Computed values

r²SCAN+rVV10 predicts that RbCsAu4P2 (F222) has a mean atomic volume of 31.8 A^3/atom. MACE-MPA-0 (machine-learned potential) gives Co3Pt4Ni2 (C2/m) a mean atomic volume of 13.3 A^3/atom. DFT-r2SCAN predicts that YBiC3N6 (R3c) has a mean atomic volume of 17.0 A^3/atom. SCAN gives TaSiGe (P3112) a mean atomic volume of 15.0 A^3/atom. PBEsol+D3(BJ) predicts that Rb5CuO2Te (P4/mmm) has a mean atomic volume of 30.4 A^3/atom. MACE-MPA-0 (machine-learned potential) predicts that RbO2I (Cmcm) (remark: doubtful: it relaxed to a cell whose proportions differ from the given one's by over 8%) has a mean atomic volume of 23.2 A^3/atom. MS-PBEl gives Nb6CuP2 (P-62m) a mean atomic volume of 15.9 A^3/atom. SevenNet-0 (machine-learned potential) gives YSc2In2N5 (C2/m) a mean atomic volume of 12.8 A^3/atom. HSE06+D3(BJ) gives U2SO3Cl4 (R3m) a mean atomic volume of 21.1 A^3/atom. DFT-r2SCAN gives HfNi6Sb (P4/mmm) a mean atomic volume of 12.6 A^3/atom. r²SCAN+SOC gives MgCu2SiSe3Te (Cm) a mean atomic volume of 23.3 A^3/atom. DFT-PBEsol gives Ba2MgAu6Si (R-3m) a mean atomic volume of 23.8 A^3/atom. DFT-r2SCAN predicts that CdHg4S4Te (I-4m2) has a mean atomic volume of 27.6 A^3/atom. DFT-PBEsol predicts that InGa2Sn (P4/nmm) has a mean atomic volume of 22.3 A^3/atom. DFT-PBEsol gives SnGe6Se3S2Te2 (Imm2) a mean atomic volume of 23.2 A^3/atom. DFT-r2SCAN predicts that Ag4GeSb3 (Pm-3m) has a mean atomic volume of 22.8 A^3/atom. DFT-PBEsol gives La2Ru2Ga (C2/c) a mean atomic volume of 21.1 A^3/atom. r²SCAN+SOC predicts that IrAl6Si2 (P-62m) has a mean atomic volume of 16.0 A^3/atom. r²SCAN+D3(BJ)-ATM+SOC predicts that BaGaSbF (P4/nmm) has a mean atomic volume of 24.5 A^3/atom. DFT-PBEsol predicts that Sr2Ga2TaNbO10 (P-1) has a mean atomic volume of 13.6 A^3/atom. DFT-r2SCAN gives HfZrN2 (C2/m) a mean atomic volume of 11.8 A^3/atom. DFT-PBEsol gives HfIrNi (P21/m) a mean atomic volume of 15.4 A^3/atom. DFT-PBEsol predicts that Fr3K2AgSb2 (R-3m) has a mean atomic volume of 41.3 A^3/atom. optB86b-vdW predicts that TaNb3Ru2 (Amm2) has a mean atomic volume of 16.5 A^3/atom. DFT-PBEsol predicts that LaRu2SiP (Fmm2) has a mean atomic volume of 16.9 A^3/atom. DFT-HSE06 predicts that K3OBr (P4/mbm) has a mean atomic volume of 28.4 A^3/atom. DFT-PBEsol gives Nb2TiC3 (C2/m) a mean atomic volume of 10.7 A^3/atom. DFT-r2SCAN gives Mg3Au2Zn2 (Cmmm) a mean atomic volume of 17.1 A^3/atom. SevenNet-0 (machine-learned potential) predicts that Zn3S2Se (P31m) has a mean atomic volume of 21.3 A^3/atom. PET-MAD-S 1.6+D3(BJ) (machine-learned potential) gives ZnCdSn2As3Sb (P1) a mean atomic volume of 27.8 A^3/atom. DFT-r2SCAN gives MnFeB3 (Cmcm) a mean atomic volume of 7.8 A^3/atom. PET-MAD-S 1.6+D3(BJ) (machine-learned potential) gives AlInGa4SeS5 (Cm) a mean atomic volume of 22.8 A^3/atom.